With r2SCAN+U, we obtain for V4Mo2O13 (space group P1) an electron DOS effective mass of 6.1 m₀, a N_C (300 K) of 3.7e+20 cm⁻³, an energy offset of the next same-spin conduction band of 0.06 eV, an energy distance to the bottom of the conduction band of opposite spin of 0.27 eV, a m_h of 2.8 m₀ and a hole DOS mass m_dh of 3.6 m₀.

With r²SCAN, we obtain for ScSnO2 (space group R-3m) a C11 of 225 GPa, a C12 of 85.4 GPa, a C13 of 54.5 GPa, a C33 of 319 GPa, a C44 of 32.4 GPa and a C14 of -3.7 GPa.

Calculations on V5P4 (space group I4/m) with r²SCAN yield a net magnetization of 0.00 μB/atom.

With r²SCAN, we obtain for PbYbF7 (space group P21) a modulus of the Yb atomic spin moment with SO coupling of 0.89 μB and a spin contribution to the total magnetic moment with SOC of 0.91 μB per formula unit.

With r2SCAN+rVV10, we obtain for ordered LaSb0.75As0.25 (space group Cmmm) an occupied Sb 5p band center relative to the Fermi level of -1.60 eV, a number of electrons in occupied 4s states per As atom of 1.6, an occupied As 4s band center relative to the Fermi level of -9.77 eV, a number of electrons in occupied 4p states per As atom of 3.9 and an occupied As 4p band center relative to the Fermi level of -1.77 eV.

With r2SCAN+rVV10, we obtain for Cs2PoO3 (space group P321) an effective mass of conduction electrons within the a–b plane of 1.1 m₀ and an effective mass of electrons along the crystallographic c axis of 3.7 m₀.

Calculations on TiNiPdSn (space group F-43m) with HSE06 yield a computed E_gap of 0.00 eV.

Calculations on BaIrInSn (space group R3m) with r²SCAN yield a number of electrons in occupied 5p states per Ba atom of 5.9, an occupied Ba 5p band center relative to the Fermi level of -13.78 eV, a number of electrons in occupied 5d states per Ir atom of 8.3, an occupied Ir 5d band center relative to the Fermi level of -2.16 eV, a number of electrons in occupied 5s states per In atom of 1.3 and an occupied In 5s band center relative to the Fermi level of -5.43 eV.

With r2SCAN+rVV10, we obtain for K2Pa2Se5 (space group Cmce) a modulus of the Pa atomic spin moment with SO coupling of 0.77 μB and a spin contribution to the total magnetic moment with SOC of 1.85 μB per formula unit.

With HSE06, we obtain for LiHg2AlS4 (space group I-4) a computed minimum direct band gap of 2.46 eV, a computed electronic band gap E_g with SOC included of 2.45 eV and a computed lowest direct bandgap including spin-orbit interaction of 2.45 eV.

Calculations on AgZn3 (space group Pmm2) with r²SCAN yield an optical dielectric constant (real part, 633 nm) of -5.9 and an ε″(633 nm) of 30.

With r2SCAN+rVV10, we obtain for C8H7NO2 (space group P21) a conduction-band effective mass of 10.00 m₀.

With HSE06, we obtain for K2FeGeO4 (space group I-4) a computed E_gap of 2.81 eV.

With r²SCAN, we obtain for CoAl2 (space group Fddd) a cell volume per atom of 13.5 Å^3/atom.

With r2SCAN+rVV10, we obtain for ZnGa2TeSe3 (space group P1) a bulk/shear modulus ratio of 1.68, a longitudinal speed of sound of 3.87 km s⁻¹, a sound velocity v_T (shear mode) of 2.23 km s⁻¹, a Debye sound velocity v_D of 2.47 km s⁻¹, a Debye temperature of 251 K and an amorphous limit of the lattice thermal conductivity of 0.54 W m⁻¹ K⁻¹.

With r²SCAN, we obtain for SrLaGa2 (space group P21/m) a number of electrons in occupied 4p states per Ga atom of 2.5 and an occupied Ga 4p band center relative to the Fermi level of -1.36 eV.